{"formula": "acac ligand detachment from Ir(acac)3* to give Ir(acac)2* + acac* on Ir(111) with O preadsorbed at 5.0 × 10¹⁴ atoms/cm²", "case": "1.61 nm² cell, acac: acetylacetonate", "xc": "optB88-vdW//rev-vdW-DF2", "remark": "the same calculation in rev-vdW-DF2 missed its lab check on clean surfaces' barriers; any barrier to entering the layer is left out; DFT didn't follow the whole path", "energy of the transition state relative to the gas-phase reactant [eV]": -0.70}
{"formula": "elementary step CH3Cl* → CH3* + Cl* at the Al/Ni-terminated (110) surface of NiAl", "xc": "RPBE//rev-vdW-DF2", "energy of the transition state relative to the gas-phase reactant [eV]": 1.05}
{"formula": "the reaction Rh(CH2CHCH2)3* → Rh(CH2CHCH2)2* + CH2CHCH2* on Rh(111) precovered with 3.8 NH per nm²", "case": "1.57 nm² cell", "xc": "rev-vdW-DF2", "remark": "this method missed its lab check on clean surfaces' barriers; any barrier to entering the layer is left out; only an estimate, as no saddle converged", "energy of the transition state relative to the gas-phase reactant [eV]": -0.53}
{"formula": "formation of 2 NH2* from N2H4* on Ru(0001) at a precoverage of 5.9 NH nm⁻²", "case": "1.02 nm² cell", "xc": "r2SCAN+rVV10//rev-vdW-DF2", "remark": "the same calculation in rev-vdW-DF2 missed its lab check on clean surfaces' barriers; any barrier to entering the layer is left out", "energy of the transition state relative to the gas-phase reactant [eV]": -1.00}